DFT results

With HISS, we obtain for an atomically thin sheet of InGa5Se5S (Cm) (thickness of 2 layers) a calculated band gap of 2.75 eV.